r²SCAN+SOC gives a neutral scandium vacancy (VSc) (14-fold site) in Sc4IrCu2Zn (R-3m) (cell size N_atoms = 32) an electronic density of states near the Fermi level (within about 0.4 eV) of 0.627 states/eV per atom.
HISS gives a neutral molybdenum vacancy (VMo) (next to 4 Al, 2 Cu and 8 Mo) in Mo5CuAl2 (P-4m2) (cell size N_atoms = 32) an electronic density of states near the Fermi level (within about 0.4 eV) of 0.407 states/eV per atom.
mBEEF gives a neutral Ca interstitial in Ca2Ni2GaC (Immm) (24-atom cell) an electronic density of states near the Fermi level (within about 0.4 eV) of 0.415 states/eV per atom.
BEEF-vdW predicts that a gallium substitutional on aluminum (GaAl) in CrCuAl (P4/nmm) (on 1 of 8 sublattice sites) has an electronic density of states near the Fermi level (within about 0.4 eV) of 0.479 states/eV per atom.
HSE06 gives a silicon substitutional on indium (SiIn) in Ba4In2O (I4_1/amd) (on 1 of 8 sublattice sites) an electronic density of states near the Fermi level (within about 0.4 eV) of 0.276 states/eV per atom.
optPBE-vdW predicts that a bismuth substitutional on germanium (BiGe) (4-fold site) in Ba2AuIn4Ge3 (C222) (on 1 of 9 sublattice sites) has an electronic density of states near the Fermi level (within about 0.4 eV) of 0.407 states/eV per atom.
HSEsol gives a lithium substitutional on rhodium (LiRh) in Cr3Si-type Nb3Rh (on 1 of 8 sublattice sites) an electronic density of states near the Fermi level (within about 0.4 eV) of 0.598 states/eV per atom.
AM05+SOC predicts that HfCrPt6 (P4/mmm) has an electronic density of states near the Fermi level (within about 0.4 eV) of 0.851 states/eV per atom, a maximum atom-resolved spin moment of 2.933 μB and a max. abs. orbital moment on a single atom of 0.139 μB.